[PW6B95-D3(BJ)//ωB97X-D3(BJ)] gas-phase ligand exchange between SiBr4 and SiH3N(CH3)2 to form SiBr3N(CH3)2 and SiH3Br (remark: not checked against measurements): ΔH of reaction at 298 K = -33.6 kJ mol⁻¹
[PBE0-D3(BJ)//ωB97X-D3(BJ)] GeH2 + H2O dissociation channel of the isolated GeH2(OH2) molecule (remark: not checked against measurements): BDE(0 K) = 0.52 eV
[B3LYP-D4/C-PCM with no outer waters] [ScF5(H2O)]²⁻(aq), octahedral, singlet: max. harmonic vib. freq. = 3838 1/cm
[optB88-vdW//rev-vdW-DF2] CH2C_ad → CHC_ad + H_ad on Al-terminated γ-TiAl (110) (remark: the same calculation in rev-vdW-DF2 missed its lab check): forward activation barrier from the adsorbed reactant = 0.64 eV
[DFT (r2SCAN)] amorphous indium gallium zinc oxide with an atomic ratio of In:Ga:Zn = 2:3:1, In atom (with a share of the trapped electrons; neighbours O at 2.12, 2.15, 2.23 and 2.42 Å; nearest metal In at 2.95 Å; 1.82 Å from the defect) at an O vacancy holding one H (charge -1; as H on metal; the missing O was bonded to 2 In, 1 Ga and 1 Zn; nearest metals In at 1.5 Å, In at 1.8 Å, In at 2.6 Å, In at 2.8 Å and Ga at 3.4 Å) (remark: a learned potential made the glass; metals trap two of the electrons, and in HSE06 such forms are almost never as stable as charge +1): excess s-electron population in the atomic sphere over that of the same atom in the absence of the defect = 0.12
[DFT (PBEsol)] tetragonal (P42/nmc) Hf0.5Zr0.5O2 with Y on 12.5% of the cation sites, Ti on 6.25% of the cation sites and compensating vacancies on 3.12% of the O sites, stress-free, one quasi-random Hf13Zr13Y4Ti2O62 cell (remark: not checked against measurements; the tetragonal cell is distorted, and is tetragonal only on average): theoretical VBM–CBM gap (counting any defect levels) = 3.38 eV
[r²SCAN+rVV10] bare (100) face of MgO, surface Mg atom (bonded to 5 O, and to O of the adsorbate; 0.1 Å above the adsorbate-free surface's top heavy atom; one of 2 alike) beside reacted HCOOH (split into CHO2 (on Mg) and H (on O)), coverage 0.71 per nm² (remark: other products may be lower): d_min(Mg–O) = 2.02 angstrom, longest Mg–O bond length = 2.30 angstrom, Mg–O bond length to the adsorbate = 2.08 angstrom
[DFT (r2SCAN)] an extra Co atom in amorphous SiOCN with 11% H, charge +1, mean over cells' lowest sites (remark: this method missed its lab check; the glass is a bond-switching model): shortest interatomic distance from Co = 2.03 angstrom
[harmonic transition-state theory on optB88-vdW//rev-vdW-DF2] Al(C2H5)* + H* -> Al* + C2H6* on RhAl(110) (Al/Rh termination) (remark: the same calculation in rev-vdW-DF2 missed its lab check on barriers): common logarithm of the rate constant of the forward reaction in s⁻¹ per site, at 200 °C and unit coverages = -5.7, common logarithm of the rate constant of the forward reaction in s⁻¹ per site, at 300 °C and unit coverages = -2.4, common logarithm of the rate constant of the forward reaction in s⁻¹ per site, at 400 °C and unit coverages = -0.1, lg(k_rev/s⁻¹) at 300 °C, site-normalised, unit coverages = 2.3
[HSE06 on r²SCAN+rVV10 geometries] wz-AlN with a cation-site In concentration of 4.17%, stress-free, one quasi-random Al46In2N48 cell (remark: this method missed its lab check): theoretical VBM–CBM gap (counting any defect levels) = 5.19 eV
[HSE06 on r²SCAN+rVV10 geometries] ZrSe2/Ga2Se3 heterobilayer with polar α-In2Se3-type Ga2Se3, 1×1 on 1×1 cells, the polar layer strained to fit, the polar layer's dipole away from ZrSe2, which lies on its sixfold side (remark: not checked against measurements): energy of the valence band top at the Gamma point measured from the vacuum level above = -6.202 eV, contribution of layer 1 from the bottom to the valence band maximum = 0.00 %, contribution of layer 2 from the bottom to the valence band maximum = 100 %, M-point conduction-band minimum (CBM) measured from the upper-surface vacuum level = -5.041 eV, share of the CBM partial charge density in layer 1 from the bottom = 9 %, share of the CBM partial charge density in layer 2 from the bottom = 91 %
[PBEsol ΔSCF on r²SCAN+rVV10 geometries] clean Ru(0001), O atom (bonded to C and Si) of intact adsorbed Si(OEt)4, coverage 0.99 per nm² (remark: its lab check passed, but had no case like this; the hole is probably overscreened in this small cell; a charge-transfer final state, so the main line may lie higher): Fermi-referenced O 1s XPS binding energy calibrated to a single measured peak = 533.60 eV